Calculated properties

bare Si(111), with adatoms and rest atoms (2×2), Br atom (bonded to Si of the surface) of reacted HBr (split into Br (on Si) and H (on Si)), adsorption density 0.65 nm⁻²; r²SCAN ΔSCF on r²SCAN+rVV10 geometries (remark: its lab check passed, but had no case like this; the real surface's full reconstruction is left out; other products may be lower); Br 3d5/2 core-level binding energy (CLBE, from the surface's pre-adsorption vacuum level, aligned to one measured peak): 73.90 eV
(10-10) surface of AlN with one NH2 group bound to each outermost aluminum atom and one hydrogen atom to each outermost nitrogen atom, Br atom (no bond to the surface; accepting 4 H bonds from N) of reacted HBr (split into Br (with no bond to the surface) and H (on N)), adsorption density 1.08 nm⁻²; r²SCAN ΔSCF on r²SCAN+rVV10 geometries (remark: its lab check passed, but had no case like this; other products may be lower); Br 3d5/2 core-level binding energy (CLBE, from the surface's pre-adsorption vacuum level, aligned to one measured peak): 71.70 eV
Ir(111)-(2×2) with 0.25 ML of O in fcc sites, Br atom (bonded to Ir of the surface) of adsorbed atomic Br, adsorption density 0.98 nm⁻²; r²SCAN ΔSCF on r²SCAN+rVV10 geometries; binding energy of the Br 3d5/2 photoemission line (zero at the Fermi level, calibrated using one measured line): 67.33 eV